Computed values

AuBS2 (I-42d, tetragonal) by r2SCAN -> mean electronic dielectric constant ε∞ 9.258, direction-averaged n(0) 3.043
Ba2AuP (R3m) by PBEsol (remark: doubtful) -> mean electronic dielectric constant ε∞ 11.31, direction-averaged n(0) 3.363
Cs2SN2 (R-3m, rhombohedral) by PBEsol (remark: doubtful) -> mean electronic dielectric constant ε∞ 5.908, direction-averaged n(0) 2.431
Cd2InPN4 (Pmn21, orthorhombic), in the Mg2InPN4 lattice by EV93 (remark: doubtful) -> mean electronic dielectric constant ε∞ 5.609, direction-averaged n(0) 2.368
CsNaZn2P2 (P-3m1, trigonal) by PBEsol (remark: doubtful) -> mean electronic dielectric constant ε∞ 9.068, direction-averaged n(0) 3.011
Cu2ZnHfS4 (I-42m, tetragonal), +0.8% isotropic strain within the (001) plane by PBEsol (remark: doubtful) -> mean electronic dielectric constant ε∞ 8.602, direction-averaged n(0) 2.933
Cs2Rb2AuI2Br (Cmmm, orthorhombic) by PBEsol -> mean electronic dielectric constant ε∞ 2.996, direction-averaged n(0) 1.731
K2MgCdAs2 (P-4m2, tetragonal) by PBEsol (remark: doubtful) -> mean electronic dielectric constant ε∞ 9.332, direction-averaged n(0) 3.055
Zn2SiO4 (I-42m, tetragonal) by GAM -> mean electronic dielectric constant ε∞ 3.029, direction-averaged n(0) 1.740, birefringence (ne − no) -0.007; vs expt.: Zn2SiO4 (R-3): refractive index 1.72; Zn2SiO4 (willemite, R-3): size of the birefringence 0.03 (at 589 nm)
K3TlF4 (Pm-3m) by r2SCAN -> mean electronic dielectric constant ε∞ 2.475, direction-averaged n(0) 1.573, birefringence (ne − no) 0.000
chalcopyrite-type BeSiP2 by PBEsol (remark: doubtful) -> mean electronic dielectric constant ε∞ 9.712, direction-averaged n(0) 3.116
orthorhombic AgAlO2, +3% uniaxial deformation along [001] by PBEsol (remark: doubtful) -> mean electronic dielectric constant ε∞ 4.565, direction-averaged n(0) 2.137
ZnAu2GeS2Se2 (C2, monoclinic) by r2SCAN (remark: doubtful) -> mean electronic dielectric constant ε∞ 6.974, direction-averaged n(0) 2.641
In3AlP2Sb2 (Cmm2) by AK13 (remark: doubtful) -> mean electronic dielectric constant ε∞ 9.823, direction-averaged n(0) 3.134
As4SOSe4 (Cm, monoclinic) by AK13 -> mean electronic dielectric constant ε∞ 9.521, direction-averaged n(0) 3.086
Be2Zn3S4Se (I-4m2), +1.2% shear strain between [100] and [001] by r²SCAN+D3(BJ)-ATM -> mean electronic dielectric constant ε∞ 5.372, direction-averaged n(0) 2.318
BaCa2SeO6 (R-3), -2% biaxial strain in the (0001) plane by HLE16 -> mean electronic dielectric constant ε∞ 3.336, direction-averaged n(0) 1.827, birefringence (ne − no) 0.004
KNaC2N2 (Pmc21) by LDA -> mean electronic dielectric constant ε∞ 1.661, direction-averaged n(0) 1.289; vs expt.: KNaC2N2 (phase not stated): refractive index 1.465 (at 589 nm)
Rb2CdZnF6 (Fm-3m) by PBEsol -> mean electronic dielectric constant ε∞ 2.536, direction-averaged n(0) 1.592, birefringence (ne − no) 0.000
InCl (Cmcm, orthorhombic), +1.5% isotropic strain within the (001) plane by PBEsol (remark: doubtful) -> mean electronic dielectric constant ε∞ 7.150, direction-averaged n(0) 2.674
Sc4Se3STe2 (C2, monoclinic), +1% isotropic strain within the (010) plane by PBEsol (remark: doubtful) -> mean electronic dielectric constant ε∞ 11.79, direction-averaged n(0) 3.433
cubic CaSiO3 perovskite (Pm-3m) by PBEsol -> mean electronic dielectric constant ε∞ 3.844, direction-averaged n(0) 1.961, birefringence (ne − no) 0.000; vs expt.: CaSiO3 (phase not stated): refractive index 1.62; CaSiO3 (wollastonite, triclinic, P-1): size of the birefringence 0.014 (at 589 nm, natural mineral)
CuSc4AlTe8 (P-42m, tetragonal) by PBEsol (remark: doubtful) -> mean electronic dielectric constant ε∞ 8.686, direction-averaged n(0) 2.947
rock-salt PbTe (Fm-3m), +2.25% uniaxial strain along [110] by PBEsol (remark: doubtful) -> mean electronic dielectric constant ε∞ 29.95, direction-averaged n(0) 5.472; vs expt.: PbTe (Fm-3m): electronic permittivity 34.2 (5.6e+16 carriers per cm³, 300 K, p-type); unstrained PbTe (Fm-3m): refractive index 5.5 (infrared, over 3.5-40 um)
Rb2Pb2STe2 (C2/m, monoclinic) by PBEsol (remark: doubtful) -> mean electronic dielectric constant ε∞ 7.144, direction-averaged n(0) 2.673
MgZn3Se2Te2 (Cm) by PBEsol (remark: doubtful) -> mean electronic dielectric constant ε∞ 7.364, direction-averaged n(0) 2.714
Ga3AlPAs3 (Pmm2, orthorhombic), -1.5% uniaxial deformation along [010] by r²SCAN+D3(BJ) -> mean electronic dielectric constant ε∞ 10.05, direction-averaged n(0) 3.170
Ag2InCl3 (Immm, orthorhombic) by PBEsol -> mean electronic dielectric constant ε∞ 5.397, direction-averaged n(0) 2.323
Li2Zn2AsP (Cm, monoclinic), uniaxially strained by +2.4% along [100], zero transverse strain by PBEsol (remark: doubtful) -> mean electronic dielectric constant ε∞ 12.82, direction-averaged n(0) 3.580
Rb2K3LiO2Te (Pmm2) by r2SCAN (remark: doubtful) -> mean electronic dielectric constant ε∞ 3.146, direction-averaged n(0) 1.774
Ti2PtNiGe2 (R3m, rhombohedral), +1% uniaxial deformation along [0001] by PBEsol (remark: doubtful) -> mean electronic dielectric constant ε∞ 21.02, direction-averaged n(0) 4.585
SrSn2Te3 (C2/m) by r2SCAN (remark: doubtful: the cells may differ in a second way, such as a distortion that only some of them made, so their differences needn't come from the stated change) -> mean electronic dielectric constant ε∞ 18.89